Simulation summary

HSE06 hybrid DFT run on K₂SrSnO₄ [No. 82] finished: calculated band gap = 4.10 eV
derived from HSE06, and from the study of a defect (r2SCAN, against HSE06's band edges) run on BaTa₂O₆ [No. 162], hydrogen in an interstitial position finished: formation energy of H⁺ at hydrogen's donor level = 1.76 eV
r2SCAN meta-GGA run on Pd₄In₃GaSb₄ [No. 215] finished: density = 8.32 g/cm³, energy above competing phases = 61 meV/atom, cohesive energy = 3.44 eV/atom, states at Fermi level = 0.36 per eV per atom
r2SCAN meta-GGA run on Ta3Co2OsN [Fd-3m] finished: density = 15.67 g/cm³, energy above competing phases = 18 meV/atom, cohesive energy = 7.15 eV/atom, states at Fermi level = 0.52 per eV per atom
a learned potential, on a structure that the potential relaxed and DFT didn't run on SrIr₂Ge [No. 140] finished: volume by a learned potential, on a structure that it relaxed and DFT didn't = 23.89 Å³ per atom, formation energy by a learned potential, on a structure that it relaxed and DFT didn't = -0.040 eV per atom, energy above rivals by a learned potential, on a structure that it relaxed and DFT didn't = 462 meV per atom
r2SCAN meta-GGA run on (331)-oriented Pd₂ZnAl surface [No. 225] finished: work function = 4.61 eV
r2SCAN meta-GGA run on CuVMoS₄ [No. 14] finished: volume = 16.6 Å³ per atom
HSE06 hybrid DFT run on Ba₂CdO₃ [No. 62] finished: calculated least direct gap = 2.27 eV, calculated band gap with spin-orbit coupling = 2.27 eV
r2SCAN meta-GGA run on RuPdGa₂ [No. 51] finished: shear modulus = 61 GPa, Young's modulus = 166 GPa
an optimally tuned hybrid (PBE-based) run on Li₄CuGa₂SbS₈ [No. 31] finished: tuned share of exact exchange at short range = 35.0 %, spread of the Wannier function that it's tuned on = 1.81 Å²
G₀W₀@r2SCAN, with the vacuum from r2SCAN run on (01-12)-oriented K₃Ir₂H₉ surface [No. 167] finished: ionisation energy by G0W0 at the most stable face = 5.54 eV, electron affinity by G0W0 = 0.78 eV
r2SCAN meta-GGA run on Nb2CBi2 [P-3m1], (0001) surface (remark: on (0001), next to Bi and Nb) finished: barrier to splitting gaseous H2 in r2SCAN = 2.82 eV, transition-state energy for splitting H2 in r2SCAN = 2.82 eV, energy of H2's fragments side by side in r2SCAN = 1.98 eV
r2SCANh run on Zn4Be3H4Te5 [P1] finished: volume = 20.3 Å³ per atom
the study of doping limits (r2SCAN, against HSE06's band edges) run on CdIn₂GeN₄ [No. 121] finished: p-type doping limit above the valence-band top = 2.04 eV, n-type doping limit below the conduction-band bottom = -1.82 eV
r2SCAN meta-GGA run on YSc₂Ge₆SbTe₁₂ [No. 2] finished: net moment = 0.00 μB per atom
r2SCAN meta-GGA run on Li7TlGa8Te16 [P-4], (100) surface finished: surface energy = 0.23 J/m²